First-principles data

We ran DFT (PBEsol) on phosphorus on the sulfur site in ordered CdS₀.₅Se₀.₅ in R3m (1 of 7 replaced) and found that its energy of substitution is 2.3 eV.
We ran DFT (PBE) on arsenic on the sulfur site in AgInSSe in R3m (1 of 7 replaced) (remark: doubtful: it includes the strain energy of another functional's geometry) and found that its energy of substitution is 1.3 eV.